Calculated properties

Within r2SCAN, the (110) face of full-Heusler HfNi2Sn (No. 225) (film thickness 6.6 Å) is found to have a work function φ of 4.24 eV.
Within PET-OMat-S (machine-learned potential), Mo(Ta) in TaFeGe (No. 186) (substituted fraction x = 1/12) is found to have a substitution energy of 0.55 eV.